Task: estimate the GGA-PBE result for As2GaIn [Cm, monoclinic].
Answer: lattice constant a 13.98 Å, lattice constant b 4.217 Å, lattice constant c 7.327 Å, density 5.219 g/cm³, mean distance to the nearest neighbour 2.542 Å and β of the conventional cell 99.91 °

Q: What does GGA-PBEsol give for P_{Se} (site 2 of 5) in Ge2Na2Se5 [Cmcm, orthorhombic] (on 1 of 20 sublattice sites)?
A: The lattice constant a is 13.55 Å, the lattice constant b is 13.28 Å, the lattice constant c is 10.57 Å, the mean distance from the doped site to its nearest neighbour is 2.251 Å and the change in volume per atom is -2.798 %.